DFT results

## theta-Al2O3 in C2/m, F on O's site next to interstitial H, charge 0, at a 3-fold site of O, C1 symmetry, atom: the defect's H, with 2 Al as neighbours
r2SCAN results
Al–H–Al bond angle: 104 °

## zinc-blende aluminium arsenide in F-43m, defect pair of oxygen at the arsenic position and an interstitial hydrogen atom, charge 0, Cs symmetry, atom: the defect's H, with 2 Al as neighbours
r2SCAN results
remark: further local modes may be missing
Al–H–Al bond angle: 174 °